According to PET-OMat-S (machine-learned potential), monoclinic LiLu2RuO6 (P2_1/c, no. 14) (-2.4% uniaxial strain along [010], other dimensions held) (remark: without LO-TO splitting) has a top zone-centre optical mode of 678 cm-1. According to PET-OMAD-S (machine-learned potential), tetragonal Ga7NSb6 (I-4m2, no. 119) has a ΔEf of 0.00 eV atom⁻¹. According to RPA@r2SCAN, TiNbCN (Pmm2) has a ΔEf of -0.69 eV atom⁻¹. According to r2SCAN, tetragonal Cs2SbO3F (I4mm, no. 107) has a ΔEf of -1.93 eV atom⁻¹. According to PBEsol, hexagonal W3MoC4 (P-6m2, no. 187) has a stiffness matrix element C33 of 964.8 GPa, a stiffness matrix element C44 of 309.7 GPa, a ν (Hill average) of 0.210, a vL (polycrystal) of 7.465 km s⁻¹, an isotropic aggregate VS of 4.524 km s⁻¹ and a Debye temperature from elastic constants of 685.1 K. At the HSE06 level, rhombohedral In7P4As3 (R3m, no. 160) shows a calculated direct gap Eg,dir of 0.881 eV. At the PBEsol level, LuScSe2O6F2 (Pm) (remark: without LO-TO splitting) shows a top zone-centre optical mode of 850 cm-1. At the PBEsol+DMFT level, tetragonal Rb2CrBr4 (I4/mmm, no. 139) shows a calculated band gap of 0.00 eV. At the HISS level, tetragonal MgCdSi2P4 (I-4, no. 82) (+1.2% biaxial strain in the (001) plane) shows a volume of 20.9 A^3/atom. According to LDA, tetragonal LuScNb2O8 (I-4m2, no. 119) has a directionally averaged hole effective mass (harmonic mean) of 1.360 m_e. According to r2SCAN, tetragonal Na3BiS4 (I-42m, no. 121) has a CBM effective mass of 0.69 m_e. At the LDA level, hexagonal BaCuIn (P-6m2, no. 187) shows a volume of 27.5 A^3/atom. According to HSE06, Ti3O (Cmmm) has a ΔEf of -1.48 eV atom⁻¹. According to PET-OMAD-S (machine-learned potential), trigonal Ti3Nb3C4Si2 (P3m1, no. 156) has a lowest q = 0 optical phonon frequency ν_opt (minus sign if imaginary) of 79.31 cm-1. At the LDA level, hexagonal Ba3B2Sn3O12 (P-62m, no. 189) shows a calculated direct gap Eg,dir of 2.495 eV. According to r2SCAN, orthorhombic InAl3AsBi3 (Amm2, no. 38) has a lowest q = 0 optical phonon frequency ν_opt (minus sign if imaginary) of 36.93 cm-1.